formula & symmetry & theory & mean atomic volume [A^3/atom] \\
\hline
Mg$_4$La$_4$Zn$_3$CdIn$_4$ & P$\bar{4}$3m & DFT (PBEsol) & 24 \\